## GaHg2NaTe4 (I-42m)
LDA results
remark: doubtful: it includes the strain energy of another functional's geometry
formation energy: -0.28 eV/atom